Computed values

SiN2 in Pa-3 was studied in hybrid DFT (HSE06), where its computed least direct gap equals 7.32 eV.
Bi₂MgHfO₈ in Imm2 was studied in hybrid DFT (HSE06), where its computed least direct gap equals 1.21 eV.
Within hybrid DFT (HSE06), Mn₂F₃ in F4̄3m is found to have a computed least direct gap of 3.59 eV, a density of 2.70 g/cm³ and an energy above competing phases of 265 meV/atom.
Within hybrid DFT (HSE06), LiMg₈Mn₂ScV₃O₁₅ in Cm is found to have a computed least direct gap of 3.24 eV, a density of 4.28 g/cm³ and an energy above competing phases of 42 meV/atom.
Within r2SCAN+rVV10, La₂Sn₂O₅ in P2/c is found to have a computed least direct gap of 1.99 eV.
Pb₂Fe₂O₅ in Pbcn was studied in hybrid DFT (HSE06), where its computed least direct gap equals 3.81 eV.
Within DFT (r2SCAN), NaCaNb₃W₃O₁₈ in P3̄m1 is found to have a computed least direct gap of 2.13 eV.
Ba₂CuZrN₃ in P4/nmm was studied in r2SCAN+rVV10, where its computed least direct gap equals 0.36 eV.